formula  case  theory  remark  result
MnP-type PtSi(010) with a flat, clean surface  134 Å² surface cell  PBEsol with spin–orbit coupling + Boltzmann transport  the same calculation in r2SCAN missed its lab check on pure metals  1 - p (0 for a specular surface) 0.315; resistivity size-effect coefficient per surface, Δρ × t, thick-film limit, average over current directions 8.74 μΩ cm nm; dρ/d(1/t) per surface in the thick-film limit, J ∥ [100] 10.89 μΩ cm nm; dρ/d(1/t) per surface in the thick-film limit, J ∥ [001] 6.41 μΩ cm nm; drift-momentum loss fraction 1 − p on electron scattering, as calculated before relaxation (specular = 0) 0.322; (ρ − ρ_bulk)·d per surface of a thick film in the fully diffuse limit 27.76 μΩ cm nm
thin SiOCH layer, melted and quenched, on top of an hcp-Ru(11-20) surface  layer of 58 atoms per nm², mean of 2 samples, 80 Å² surface cell  PBEsol + Boltzmann transport  the same calculation in r2SCAN missed its lab check; a learned potential made the layer; some of the deposited atoms didn't stay  1 - p (0 for a specular surface) 0.797; resistivity size-effect coefficient per surface, Δρ × t, thick-film limit, average over current directions 6.16 μΩ cm nm; dρ/d(1/t) per surface in the thick-film limit, J ∥ [0001] 3.53 μΩ cm nm; dρ/d(1/t) per surface in the thick-film limit, J ∥ [1-100] 8.80 μΩ cm nm
D513 Cu2Al3(11-20) with one adsorbed F atom per cell  142 Å² surface cell  LAK + Boltzmann transport  the same calculation in r2SCAN missed its lab check on pure metals; a wider cell would probably scatter more  1 - p (0 for a specular surface) 0.432; resistivity size-effect coefficient per surface, Δρ × t, thick-film limit, average over current directions 12.28 μΩ cm nm; dρ/d(1/t) per surface in the thick-film limit, J ∥ [0001] 16.02 μΩ cm nm; dρ/d(1/t) per surface in the thick-film limit, J ∥ [1-100] 8.48 μΩ cm nm; diffuse scattering cross section per defect 15.4 Å²; ρt (defective) − ρt (clean), scaled to an areal defect density of 1 nm⁻² 4.38 μΩ cm nm
θ-CuAl2(110) (Al-terminated) with one Si_ads per cell  cut with its top layer 1.35 Å above the next (Al) layer, termination variant 1, 163 Å² surface cell  r²SCAN + Boltzmann transport  this method missed its lab check on pure metals  1 - p (0 for a specular surface) 0.575; resistivity size-effect coefficient per surface, Δρ × t, thick-film limit, average over current directions 7.52 μΩ cm nm; dρ/d(1/t) per surface in the thick-film limit, J ∥ [001] 6.99 μΩ cm nm; dρ/d(1/t) per surface in the thick-film limit, J ∥ [1-10] 8.06 μΩ cm nm; diffuse scattering cross section per defect 30.7 Å²; ρt (defective) − ρt (clean), scaled to an areal defect density of 1 nm⁻² 4.02 μΩ cm nm
CsCl-type IrAl(110) roughened by a compact island of about half a monolayer of its own atoms  101 Å² surface cell  LAK + Boltzmann transport  the same calculation in r2SCAN missed its lab check on pure metals; a wider cell would probably scatter more  1 - p (0 for a specular surface) 0.453; resistivity size-effect coefficient per surface, Δρ × t, thick-film limit, average over current directions 22.13 μΩ cm nm; dρ/d(1/t) per surface in the thick-film limit, J ∥ [001] 16.18 μΩ cm nm; dρ/d(1/t) per surface in the thick-film limit, J ∥ [1-10] 28.28 μΩ cm nm
Si-terminated C40 TaSi2(10-11) with a flat, clean surface  cut with its top layer 0.67 Å above the next (Si) layer, primitive surface cell  LAK + Boltzmann transport  the same calculation in r2SCAN missed its lab check on pure metals; a lower electronic state was found but not used  1 - p (0 for a specular surface) 0.529; resistivity size-effect coefficient per surface, Δρ × t, thick-film limit, average over current directions 21.00 μΩ cm nm; dρ/d(1/t) per surface in the thick-film limit, J ∥ [1-210] 13.84 μΩ cm nm; dρ/d(1/t) per surface in the thick-film limit, J ∥ [10-1-2] 28.09 μΩ cm nm; drift-momentum loss fraction 1 − p on electron scattering, as calculated before relaxation (specular = 0) 0.550; (ρ − ρ_bulk)·d per surface of a thick film in the fully diffuse limit 39.73 μΩ cm nm
CsCl-type RuAl(110) with one surface Ru vacancy per cell  101 Å² surface cell  PBEsol + Boltzmann transport  the same calculation in r2SCAN missed its lab check on pure metals  1 - p (0 for a specular surface) 0.670; resistivity size-effect coefficient per surface, Δρ × t, thick-film limit, average over current directions 7.28 μΩ cm nm; dρ/d(1/t) per surface in the thick-film limit, J ∥ [001] 3.43 μΩ cm nm; dρ/d(1/t) per surface in the thick-film limit, J ∥ [1-10] 11.15 μΩ cm nm; diffuse scattering cross section per defect 25.2 Å²; ρt (defective) − ρt (clean), scaled to an areal defect density of 1 nm⁻² 2.74 μΩ cm nm
NiAl (110) face, CsCl-type, carrying 7.5 deposited fluorine atoms per square nanometre, put down at random and annealed  mean of 2 samples, 93 Å² surface cell  LAK + Boltzmann transport  the same calculation in r2SCAN missed its lab check on pure metals  1 - p (0 for a specular surface) 0.768; resistivity size-effect coefficient per surface, Δρ × t, thick-film limit, average over current directions 10.69 μΩ cm nm; dρ/d(1/t) per surface in the thick-film limit, J ∥ [001] 7.54 μΩ cm nm; dρ/d(1/t) per surface in the thick-film limit, J ∥ [1-10] 13.84 μΩ cm nm
PdSi (010) face, MnP-type, carrying 14.6 deposited oxygen atoms per square nanometre, put down at random and annealed  mean of 2 samples, 137 Å² surface cell  PBEsol + Boltzmann transport  the same calculation in r2SCAN missed its lab check on pure metals  1 - p (0 for a specular surface) 0.837; resistivity size-effect coefficient per surface, Δρ × t, thick-film limit, average over current directions 19.59 μΩ cm nm; dρ/d(1/t) per surface in the thick-film limit, J ∥ [100] 13.73 μΩ cm nm; dρ/d(1/t) per surface in the thick-film limit, J ∥ [001] 25.51 μΩ cm nm
face-centered cubic Al(111) coated with a thin melt-quenched TiN film  layer of 43 atoms per nm², mean of 2 samples, 111 Å² surface cell  LAK + Boltzmann transport  the same calculation in r2SCAN missed its lab check; a learned potential made the layer; so thin a layer can crystallize, which makes the result depend on the cell  1 - p (0 for a specular surface) 0.938; (ρ_film − ρ0)·t/2 for a thick film with two identical surfaces 9.06 μΩ cm nm
Mo/Si-terminated Cr3Si-type Mo3Si(100) with one H atom adsorbed in each surface cell  95 Å² surface cell  PBEsol + Boltzmann transport  the same calculation in r2SCAN missed its lab check on pure metals  1 - p (0 for a specular surface) 0.312; resistivity size-effect coefficient per surface, Δρ × t, thick-film limit, average over current directions 6.18 μΩ cm nm; thick-film resistivity increase times thickness per surface for current along the lower-resistivity of two perpendicular in-plane axes 6.07 μΩ cm nm; size-effect resistivity increment times thickness for each surface of a thick film, current parallel to the more resistive of two mutually perpendicular surface axes 6.30 μΩ cm nm; diffuse scattering cross section per defect 18.3 Å²; ρt (defective) − ρt (clean), scaled to an areal defect density of 1 nm⁻² 3.64 μΩ cm nm
Si-terminated C54 TiSi2(010) with one adsorbed O atom per cell  cut with its top layer 0.72 Å above the next (Ti) layer, 163 Å² surface cell, with a the shortest axis and c the longest  PBEsol + Boltzmann transport  the same calculation in r2SCAN missed its lab check on pure metals; the bare face reconstructs in this cell  1 - p (0 for a specular surface) 0.607; resistivity size-effect coefficient per surface, Δρ × t, thick-film limit, average over current directions 11.77 μΩ cm nm; dρ/d(1/t) per surface in the thick-film limit, J ∥ [100] 9.88 μΩ cm nm; dρ/d(1/t) per surface in the thick-film limit, J ∥ [001] 13.75 μΩ cm nm; diffuse scattering cross section per defect 30.2 Å²; ρt (defective) − ρt (clean), scaled to an areal defect density of 1 nm⁻² 5.85 μΩ cm nm
fcc Ir(111) with one adsorbed Ru atom per cell  102 Å² surface cell  PBEsol + Boltzmann transport  the same calculation in r2SCAN missed its lab check  1 - p (0 for a specular surface) 0.762; (ρ_film − ρ0)·t/2 for a thick film with two identical surfaces 4.48 μΩ cm nm; diffuse scattering cross section per defect 23.1 Å²; ρt (defective) − ρt (clean), scaled to an areal defect density of 1 nm⁻² 1.36 μΩ cm nm
hcp Ru(0001) roughened by 0.25 monolayer of its own atoms on random lattice sites  mean of 2 samples, 101 Å² surface cell  LAK + Boltzmann transport  the same calculation in r2SCAN missed its lab check  1 - p (0 for a specular surface) 0.698; (ρ_film − ρ0)·t/2 for a thick film with two identical surfaces 5.00 μΩ cm nm
clean, flat bcc Mo(111) surface  155 Å² surface cell  r²SCAN + Boltzmann transport  this method missed its lab check  1 - p (0 for a specular surface) 0.957; (ρ_film − ρ0)·t/2 for a thick film with two identical surfaces 11.05 μΩ cm nm; drift-momentum loss fraction 1 − p on electron scattering, as calculated before relaxation (specular = 0) 0.911; (ρ − ρ_bulk)·d per surface of a thick film in the fully diffuse limit 11.55 μΩ cm nm
F/Cu(100) (fcc Cu) at 7.8 F atoms/nm² after random deposition and annealing  mean of 2 samples, 102 Å² surface cell  r²SCAN + Boltzmann transport  this method missed its lab check  1 - p (0 for a specular surface) 0.375; (ρ_film − ρ0)·t/2 for a thick film with two identical surfaces 4.28 μΩ cm nm
face-centered cubic Ir(100) coated with a thin melt-quenched Al2O3 film  layer of 51 atoms per nm², mean of 2 samples, 118 Å² surface cell  PBEsol with spin–orbit coupling + Boltzmann transport  the same calculation in r2SCAN missed its lab check; a learned potential made the layer  1 - p (0 for a specular surface) 0.675; (ρ_film − ρ0)·t/2 for a thick film with two identical surfaces 5.19 μΩ cm nm
Al/Ni-terminated Cmmm Ni5Al3(110) with a flat, clean surface  primitive surface cell, with the a axis shorter than b  PBEsol + Boltzmann transport  the same calculation in r2SCAN missed its lab check on pure metals  1 - p (0 for a specular surface) 0.899; resistivity size-effect coefficient per surface, Δρ × t, thick-film limit, average over current directions 20.93 μΩ cm nm; dρ/d(1/t) per surface in the thick-film limit, J ∥ [001] 15.90 μΩ cm nm; dρ/d(1/t) per surface in the thick-film limit, J ∥ [1-10] 26.03 μΩ cm nm; drift-momentum loss fraction 1 − p on electron scattering, as calculated before relaxation (specular = 0) 0.874; (ρ − ρ_bulk)·d per surface of a thick film in the fully diffuse limit 23.28 μΩ cm nm
single Ti atom adsorbed on the bcc W(100) surface in each periodic cell  161 Å² surface cell  r²SCAN + Boltzmann transport  this method missed its lab check; the bare face reconstructs in this cell  1 - p (0 for a specular surface) 0.630; (ρ_film − ρ0)·t/2 for a thick film with two identical surfaces 12.26 μΩ cm nm; diffuse scattering cross section per defect 32.6 Å²; ρt (defective) − ρt (clean), scaled to an areal defect density of 1 nm⁻² 6.34 μΩ cm nm
Si-terminated fluorite CoSi2(111) with a flat, clean surface  cut with its top layer 0.77 Å above the next (Co) layer, 147 Å² surface cell  PBEsol + Boltzmann transport  the same calculation in r2SCAN missed its lab check on pure metals  1 - p (0 for a specular surface) 0.334; (ρ_film − ρ0)·t/2 for a thick film with two identical surfaces 6.21 μΩ cm nm; drift-momentum loss fraction 1 − p on electron scattering, as calculated before relaxation (specular = 0) 0.335; (ρ − ρ_bulk)·d per surface of a thick film in the fully diffuse limit 18.58 μΩ cm nm
Si-terminated C40 NbSi2(10-11) with a flat, clean surface  cut with its top layer 0.50 Å above the next (Nb/Si) layer, primitive surface cell  r²SCAN + Boltzmann transport  this method missed its lab check on pure metals  1 - p (0 for a specular surface) 0.581; resistivity size-effect coefficient per surface, Δρ × t, thick-film limit, average over current directions 23.59 μΩ cm nm; dρ/d(1/t) per surface in the thick-film limit, J ∥ [1-210] 18.00 μΩ cm nm; dρ/d(1/t) per surface in the thick-film limit, J ∥ [10-1-2] 29.30 μΩ cm nm; drift-momentum loss fraction 1 − p on electron scattering, as calculated before relaxation (specular = 0) 0.578; (ρ − ρ_bulk)·d per surface of a thick film in the fully diffuse limit 40.60 μΩ cm nm
Si-terminated (111) surface of fluorite NiSi2 after random deposition of 8.0 C atoms/nm² and annealing  mean of 2 samples, cut with its top layer 0.78 Å above the next (Ni) layer, 151 Å² surface cell  LAK + Boltzmann transport  the same calculation in r2SCAN missed its lab check on pure metals  1 - p (0 for a specular surface) 0.749; (ρ_film − ρ0)·t/2 for a thick film with two identical surfaces 23.46 μΩ cm nm
Al-terminated P6322 Al5W(10-10) with a flat, clean surface  primitive surface cell  LAK + Boltzmann transport  the same calculation in r2SCAN missed its lab check on pure metals  1 - p (0 for a specular surface) 0.405; resistivity size-effect coefficient per surface, Δρ × t, thick-film limit, average over current directions 20.84 μΩ cm nm; dρ/d(1/t) per surface in the thick-film limit, J ∥ [1-210] 11.68 μΩ cm nm; dρ/d(1/t) per surface in the thick-film limit, J ∥ [0001] 30.17 μΩ cm nm; drift-momentum loss fraction 1 − p on electron scattering, as calculated before relaxation (specular = 0) 0.424; (ρ − ρ_bulk)·d per surface of a thick film in the fully diffuse limit 51.43 μΩ cm nm
thin Si3N4 layer, melted and quenched, on top of an hcp-Ru(10-10) surface  layer of 46 atoms per nm², mean of 2 samples, cut with its top layer 0.78 Å above the next, 92 Å² surface cell  PBEsol + Boltzmann transport  the same calculation in r2SCAN missed its lab check; a learned potential made the layer  1 - p (0 for a specular surface) 0.800; resistivity size-effect coefficient per surface, Δρ × t, thick-film limit, average over current directions 5.43 μΩ cm nm; dρ/d(1/t) per surface in the thick-film limit, J ∥ [1-210] 7.27 μΩ cm nm; dρ/d(1/t) per surface in the thick-film limit, J ∥ [0001] 3.59 μΩ cm nm